Within r²SCAN, an In atom (bonded to 5 O; to 6 O without the defect; 2.57 Å from the defect) at an O vacancy (charge 0; the missing O was bonded to 4 In; nearest metals In at 1.5 Å, In at 1.9 Å, In at 2.4 Å, In at 2.6 Å and In at 3.7 Å) in amorphous InGaZnO_x (In/Ga/Zn molar ratio 10/1/1) (remark: such values missed their lab check, which had only other elements; a learned potential made the glass; includes a lasting rearrangement of the glass) is found to have a C_Q (e²qQ/h) of ¹¹⁵In of -300 MHz and a ηQ of 0.63.

Within HSE06 on r2SCAN geometries, an In atom (bonded to 6 O; 3.36 Å from the defect) at interstitial H (charge +1; as a hydroxyl; nearest metals Zn at 2.5 Å, In at 2.6 Å, Zn at 2.6 Å, Zn at 2.6 Å and In at 3.0 Å) in amorphous In-Zn oxide (In:Zn = 1:2) (remark: such values missed their lab check, which had only other elements; a learned potential made the glass; includes a lasting rearrangement of the glass; the sign means little, as η is near 1) is found to have a C_Q (e²qQ/h) of ¹¹⁵In of -120 MHz.

Within LAK on r2SCAN geometries, an In atom (bonded to 5 O; 3.53 Å from the defect) at an O vacancy holding two H (charge 0; as two H on metals; the missing O was bonded to 4 Zn; nearest metals Zn at 1.8 Å, Zn at 2.1 Å, Zn at 2.4 Å, Zn at 2.8 Å and Ga at 3.4 Å) in amorphous InGaZnO_x (In/Ga/Zn molar ratio 1/3/6) (remark: such values missed their lab check, which had only other elements; a learned potential made the glass; the sign means little, as η is near 1) is found to have a C_Q (e²qQ/h) of ¹¹⁵In of -180 MHz.

Within LAK on r2SCAN geometries, an In atom (bonded to 5 O; 3.71 Å from the defect) at two interstitial H from a split H2 (charge 0; as one H on metal and a hydroxyl; the metals nearest to either H are Zn at 1.6 Å, Ga at 2.5 Å, Zn at 2.5 Å, Ga at 3.2 Å and In at 3.7 Å) in low-density a-InGaZnO4 (ρ = 4.75 g/cm³) (remark: such values missed their lab check, which had only other elements; a learned potential made the glass) is found to have a C_Q (e²qQ/h) of ¹¹⁵In of 205 MHz.

An In atom (bonded to 5 O; 2.56 Å from the defect) at interstitial H (charge +1; as a hydroxyl; nearest metals In at 2.6 Å, Ga at 2.6 Å, Ga at 2.7 Å, In at 2.9 Å and In at 2.9 Å) in a-In-Ga-O (cation ratio In:Ga = 3:1) was studied in LAK on r2SCAN geometries (remark: such values missed their lab check, which had only other elements; a learned potential made the glass), where its C_Q (e²qQ/h) of ¹¹⁵In equals 177 MHz.

Within LAK on r2SCAN geometries, an In atom (bonded to 6 O at 2.06 to 2.55 Å) in a-In-Zn-O (cation ratio In:Zn = 1:5) (quenched structure 3, no defects) (remark: such values missed their lab check, which had only other elements; a learned potential made the glass) is found to have a C_Q (e²qQ/h) of ¹¹⁵In of 180 MHz.

Within HSE06 on r2SCAN geometries, an In atom (bonded to 6 O; 2.85 Å from the defect) at an O vacancy holding two H (charge +2; as one H on metal and a hydroxyl; the missing O was bonded to 1 In and 2 Ga; nearest metals Ga at 1.9 Å, In at 2.1 Å, Ga at 2.5 Å, In at 3.1 Å and Ga at 3.5 Å) in amorphous InGaZnO_x (In/Ga/Zn molar ratio 2/3/1) (remark: such values missed their lab check, which had only other elements; a learned potential made the glass) is found to have a C_Q (e²qQ/h) of ¹¹⁵In of -269 MHz.

An In atom (bonded to 6 O at 2.10 to 2.42 Å) in a-In-Zn-O (cation ratio In:Zn = 5:1) (quenched structure 3, no defects) was studied in LAK on r2SCAN geometries (remark: such values missed their lab check, which had only other elements; a learned potential made the glass; the sign means little, as η is near 1), where its C_Q (e²qQ/h) of ¹¹⁵In equals 106 MHz.

An In atom (bonded to 5 O at 2.10 to 2.20 Å) in a-In-Zn-O (cation ratio In:Zn = 1:3) (quenched structure 7, no defects) was studied in r2SCAN with semicore states (remark: such values missed their lab check, which had only other elements; a learned potential made the glass), where its C_Q (e²qQ/h) of ¹¹⁵In equals -88 MHz.

An In atom (bonded to 5 O; 3.93 Å from the defect) at interstitial H (charge -1; as a hydroxyl; nearest metals Zn at 2.6 Å, In at 2.6 Å, In at 2.9 Å, In at 2.9 Å and In at 3.0 Å) in amorphous InGaZnO_x (In/Ga/Zn molar ratio 2/1/2) was studied in LAK on r2SCAN geometries (remark: such values missed their lab check, which had only other elements; a learned potential made the glass; it may ionize in a larger cell; metals trap two of the electrons, and in HSE06 such forms are almost never as stable as charge +1), where its C_Q (e²qQ/h) of ¹¹⁵In equals 191 MHz.

Within LAK on r2SCAN geometries, an In atom (bonded to 5 O; to 6 O without the defect; 2.64 Å from the defect) at an O vacancy (charge 0; the missing O was bonded to 2 In and 1 Ga; nearest metals Ga at 1.6 Å, In at 1.9 Å, In at 2.6 Å, Ga at 3.1 Å and In at 3.6 Å) in a-In-Ga-O (cation ratio In:Ga = 2:1) (remark: such values missed their lab check, which had only other elements; a learned potential made the glass) is found to have a C_Q (e²qQ/h) of ¹¹⁵In of 241 MHz.

Within r²SCAN, an In atom (bonded to 5 O; 3.53 Å from the defect) at an O vacancy holding one H (charge +1; as H on metal; the missing O was bonded to 1 In and 2 Ga; nearest metals Ga at 1.6 Å, In at 2.1 Å, Ga at 2.1 Å, In at 3.5 Å and Ga at 3.7 Å) in a-In-Ga-O (cation ratio In:Ga = 1:1) (remark: such values missed their lab check, which had only other elements; a learned potential made the glass) is found to have a C_Q (e²qQ/h) of ¹¹⁵In of -263 MHz and a ηQ of 0.58.

An In atom (bonded to 6 O at 2.11 to 2.29 Å) (the higher in coupling of 2 such) in a-In-Ga-O (cation ratio In:Ga = 1:2) (quenched structure 5, no defects) was studied in LAK on r2SCAN geometries (remark: such values missed their lab check, which had only other elements; a learned potential made the glass), where its C_Q (e²qQ/h) of ¹¹⁵In equals 202 MHz.

An In atom (bonded to 6 O at 2.09 to 2.37 Å) in amorphous InGaZnO_x (In/Ga/Zn molar ratio 5/1/3) (quenched structure 5, no defects) was studied in LAK on r2SCAN geometries (remark: such values missed their lab check, which had only other elements; a learned potential made the glass), where its C_Q (e²qQ/h) of ¹¹⁵In equals -270 MHz.

Within r²SCAN, an In atom (bonded to 5 O and 1 H; to 5 O without the defect; 2.04 Å from the defect) at an O vacancy holding one H (charge +1; as H on metal; the missing O was bonded to 3 In and 1 Zn; nearest metals Zn at 2.0 Å, In at 2.1 Å, In at 2.2 Å, In at 2.8 Å and In at 3.5 Å) in amorphous In-Zn oxide (In:Zn = 2:1) (remark: such values missed their lab check, which had only other elements; a learned potential made the glass) is found to have a C_Q (e²qQ/h) of ¹¹⁵In of 156 MHz and a ηQ of 0.78.

Within r2SCAN with semicore states, an In atom (bonded to 6 O at 2.08 to 2.61 Å) in amorphous In-Ga-Zn oxide (In:Ga:Zn = 3:1:1) (defect-free, quenched sample 7) (remark: such values missed their lab check, which had only other elements; a learned potential made the glass) is found to have a C_Q (e²qQ/h) of ¹¹⁵In of 302 MHz.

An In atom (bonded to 6 O; 3.87 Å from the defect) at an O vacancy (charge 0; the missing O was bonded to 1 In and 2 Zn; nearest metals Zn at 1.7 Å, Zn at 1.8 Å, In at 1.8 Å, In at 3.2 Å and Ga at 3.5 Å) in amorphous InGaZnO_x (In/Ga/Zn molar ratio 3/1/2) was studied in r²SCAN (remark: such values missed their lab check, which had only other elements; a learned potential made the glass), where its C_Q (e²qQ/h) of ¹¹⁵In equals -107 MHz and its ηQ equals 0.59.

An In atom (bonded to 5 O; 3.29 Å from the defect) at interstitial H (charge +1; as a hydroxyl; nearest metals Ga at 2.4 Å, In at 2.5 Å, In at 2.5 Å, Zn at 2.7 Å and Ga at 2.9 Å) in amorphous InGaZnO_x (In/Ga/Zn molar ratio 1/3/2) was studied in LAK on r2SCAN geometries (remark: such values missed their lab check, which had only other elements; a learned potential made the glass), where its C_Q (e²qQ/h) of ¹¹⁵In equals 255 MHz.

An In atom (bonded to 6 O; 3.24 Å from the defect) at an O vacancy holding two H (charge +2; as one H on metal and a hydroxyl; the missing O was bonded to 3 Ga; nearest metals Ga at 1.8 Å, Ga at 2.1 Å, Ga at 2.1 Å, Ga at 3.1 Å and Ga at 3.6 Å) in a-In-Ga-O (cation ratio In:Ga = 1:5) was studied in HSE06 on r2SCAN geometries (remark: such values missed their lab check, which had only other elements; a learned potential made the glass), where its C_Q (e²qQ/h) of ¹¹⁵In equals -332 MHz.

Within LAK on r2SCAN geometries, an In atom (bonded to 6 O; 2.09 Å from the defect) at an O vacancy (charge +2; the missing O was bonded to 1 In and 2 Ga; nearest metals Ga at 1.9 Å, Ga at 2.1 Å, In at 2.1 Å, In at 3.3 Å and Ga at 3.5 Å) in amorphous InGaZnO_x (In/Ga/Zn molar ratio 3/2/1) (remark: such values missed their lab check, which had only other elements; a learned potential made the glass; includes a lasting rearrangement of the glass) is found to have a C_Q (e²qQ/h) of ¹¹⁵In of 205 MHz.

An In atom (bonded to 5 O; 3.91 Å from the defect) at an O vacancy with one H 2.0 Å away (charge -1; as H on metal; the missing O was bonded to 1 In and 3 Zn; the metals nearest to the vacant site are In at 1.6 Å, Zn at 1.9 Å, Zn at 2.1 Å, Zn at 2.6 Å and Zn at 3.3 Å) in amorphous In-Zn oxide (In:Zn = 1:1) was studied in HSE06 on r2SCAN geometries (remark: such values missed their lab check, which had only other elements; a learned potential made the glass; it may ionize in a larger cell; metals trap two of the electrons, and in HSE06 such forms are almost never as stable as charge +1), where its C_Q (e²qQ/h) of ¹¹⁵In equals -257 MHz.

Within r²SCAN, an In atom (bonded to 6 O; to 5 O without the defect; 2.52 Å from the defect) at interstitial H (charge -1; as a hydroxyl; nearest metals In at 2.5 Å, In at 2.7 Å, In at 2.9 Å, In at 2.9 Å and In at 3.1 Å) in amorphous In2O3 (remark: such values missed their lab check, which had only other elements; a learned potential made the glass; the structure isn't a minimum in HSE06; it may ionize in a larger cell; metals trap two of the electrons, and in HSE06 such forms are almost never as stable as charge +1) is found to have a C_Q (e²qQ/h) of ¹¹⁵In of -136 MHz and a ηQ of 0.63.

Within HSE06 on r2SCAN geometries, an In atom (neighbours O at 2.11, 2.18, 2.22, 2.32 and 2.50 Å; H at 1.75 Å; nearest metal In at 3.17 Å; 1.75 Å from the defect) at interstitial H (charge -1; as H on metal; nearest metals In at 1.8 Å, In at 2.1 Å, In at 2.8 Å, Ga at 3.1 Å and In at 3.2 Å) in amorphous InGaZnO_x (In/Ga/Zn molar ratio 2/1/1) (remark: such values missed their lab check, which had only other elements; a learned potential made the glass; usually not the lowest form at this charge) is found to have a C_Q (e²qQ/h) of ¹¹⁵In of -407 MHz and a ηQ of 0.84.

An In atom (neighbours O at 2.13, 2.15, 2.16, 2.16 and 2.22 Å; H at 2.01 Å; nearest metal In at 3.19 Å; 2.01 Å from the defect) at an O vacancy holding one H (charge -1; as H on metal; the missing O was bonded to 3 In; nearest metals In at 2.0 Å, In at 2.1 Å, In at 2.3 Å, In at 3.1 Å and In at 3.3 Å) in amorphous InGaZnO_x (In/Ga/Zn molar ratio 4/1/1) was studied in LAK on r2SCAN geometries (remark: such values missed their lab check, which had only other elements; a learned potential made the glass; metals trap two of the electrons, and in HSE06 such forms are almost never as stable as charge +1; includes a lasting rearrangement of the glass), where its C_Q (e²qQ/h) of ¹¹⁵In equals -88 MHz and its ηQ equals 0.62.